Simulation summary

anatase TiO2 with 1 La for Ti and 1 Cl for O in 16 formula units, lowest arrangement found, stress-free, space group P1, the ideal anatase cell's axes a ≤ b / PBEsol on r2SCAN+rVV10 geometries (remark: not checked against measurements) / mean Born effective charge Z*aa of O -3.08 e / average Born effective charge of O along the b axis -2.84 e / avg. O Born effective charge (BEC, cc component) -2.62 e / mean Born effective charge Z*aa of Cl -0.51 e / average Born effective charge of Cl along the b axis -1.86 e / avg. Cl Born effective charge (BEC, cc component) -1.66 e
BN [P6_3mc], wurtzite, (10-10)[-12-10] shear, all other stress components relaxed / DFT (r2SCAN) / strain normal to the shear plane at 21% shear strain 3.2 % / strain normal to the shear plane at 22.8% shear strain 3.6 % / strain normal to the shear plane at 23.6% shear strain 3.9 %
gas-phase ion-pair formation e⁻ + BPhCl2 → BCl2⁺ + Ph⁻ + e⁻ / PBE0-D3(BJ)//ωB97X-D3(BJ) (remark: not checked against measurements) / thermochemical reaction threshold ΔE(0 K) 11.50 eV
hydroxylated (-111) face of monoclinic-phase HfO2 bearing 2.3 terminal and 2.3 bridging OH groups per square nanometer, C atom (bonded to 4 C) of intact adsorbed dicobalt hexacarbonyl tert-butylacetylene, adsorbate coverage of 0.76 per nm² / HSE06 ΔSCF on r2SCAN+rVV10 geometries (remark: not checked against measurements; less sure, as electrons probably drifted into a level that the hole pulls down) / core-level C 1s binding-energy shift (relative to C bonded to 4 C in gaseous CCTBA) -0.06 eV